[r²SCAN+rVV10] AuFrPuSe3 in Cmcm: atomic volume = 30.3 Å³/atom